| Formula | Space group | Theory | Remark | Result |
|---|---|---|---|---|
| CsKAs2O4 | C2 | DFT (PBEsol) | - | harmonic mean of the directional hole effective masses 2.981 m₀; shear modulus (VRH average) 10.58 GPa; Young's modulus E in the Hill approximation 27.48 GPa; ν (Hill average) 0.299; polycrystalline longitudinal elastic wave velocity vl 3.039 km s⁻¹ |
| LiGaSe2 | P-4m2 | LMBJ | doubtful | harmonic mean of the directional hole effective masses 0.708 m₀ |
| BaSrCu₄O₄ | #119 | DFT (PBEsol) | - | harmonic mean of the directional hole effective masses 1.343 m₀; shear modulus (VRH average) 24.75 GPa; Young's modulus E in the Hill approximation 67.28 GPa; max. Γ phonon freq. (computed cell) 598.1 cm⁻¹; excess enthalpy over a mechanical mixture of I41/amd BaCu₂O₂ and I41/amd SrCu₂O₂ 6.736 meV/atom; ν (Hill average) 0.359 |
| LiScSeTe | #156 | r²SCAN+rVV10 | - | harmonic mean of the directional hole effective masses 0.326 m₀ |
| In₃AlAsSb₃ | #8 | TASK | - | harmonic mean of the directional hole effective masses 0.110 m₀ |
| Cs₂Sn₂Br₅I | #38 | DFT (PBEsol) | - | harmonic mean of the directional hole effective masses 0.053 m₀; max. Γ phonon freq. (computed cell) 144.6 cm⁻¹ |
| In₂PbGeI₄Br₂ | #8 | r²SCAN+rVV10 | - | harmonic mean of the directional hole effective masses 0.633 m₀; excess enthalpy over a mechanical mixture of Cm InGeI₂Br and Cm InPbI₂Br 7.397 meV/atom |
| YScN2 | Cmmm | MS0 | - | harmonic mean of the directional hole effective masses 0.378 m₀ |
| SnBiO2Cl | I4mm | TM | doubtful | harmonic mean of the directional hole effective masses 2.659 m₀ |
| Cd₃Sc₃As₃SeS₂ | #8 | r2SCAN meta-GGA | doubtful | harmonic mean of the directional hole effective masses 1.690 m₀ |
| CdZn2SSe2 | I-4m2 | DFT (PBEsol) | - | harmonic mean of the directional hole effective masses 0.230 m₀; shear modulus (VRH average) 23.69 GPa; Young's modulus E in the Hill approximation 63.33 GPa; C11 103.0 GPa; C12 34.18 GPa |
| ZnGeTe₂ | #156 | rev-vdW-DF2 | - | harmonic mean of the directional hole effective masses 0.407 m₀; shear modulus (VRH average) 21.95 GPa; Young's modulus E in the Hill approximation 56.05 GPa; C11 80.66 GPa; C12 26.34 GPa |
| BaB₂PbO₆ | #148 | v2-sregTM | - | harmonic mean of the directional hole effective masses 2.866 m₀ |
| RbCsMgCl₄ | #107 | r2SCAN meta-GGA | doubtful | harmonic mean of the directional hole effective masses 2.865 m₀ |
| BaAsO₃ | #225 | r2SCAN meta-GGA | doubtful | harmonic mean of the directional hole effective masses 0.631 m₀ |
| Ca₂BaTe₃ | #164 | DFT (PBEsol) | - | harmonic mean of the directional hole effective masses 0.326 m₀; shear modulus (VRH average) 21.78 GPa; Young's modulus E in the Hill approximation 54.69 GPa; C11 63.56 GPa; C12 20.29 GPa |
| Sr₂YAgSe₄ | #10 | DFT-LDA | - | harmonic mean of the directional hole effective masses 0.481 m₀ |
| PbGeO4 | Pnc2 | DFT (PBEsol) | doubtful: the gap is so narrow that the bands may be inverted | harmonic mean of the directional hole effective masses 2.381 m₀ |
| Cd2MgSTe2 | Cm | DFT (PBEsol) | doubtful | harmonic mean of the directional hole effective masses 0.259 m₀ |
| Mg₂GaPN₄ | #31 | AK13 | doubtful | harmonic mean of the directional hole effective masses 1.889 m₀ |
| Cs₄Au₂SbP | #38 | r2SCAN meta-GGA | - | harmonic mean of the directional hole effective masses 1.035 m₀; max. Γ phonon freq. (computed cell) 299.5 cm⁻¹; excess enthalpy over a mechanical mixture of Cmcm Cs₂AuSb and Cmcm Cs₂AuP 0.057 meV/atom |
| Cs₅H₄F | #12 | HISS | doubtful | harmonic mean of the directional hole effective masses 1.271 m₀ |
| GeTiN2O | I4mm | AM05 | - | harmonic mean of the directional hole effective masses 0.659 m₀ |
| BaPbHf2O6 | Imm2 | DFT (PBEsol) | - | harmonic mean of the directional hole effective masses 1.159 m₀ |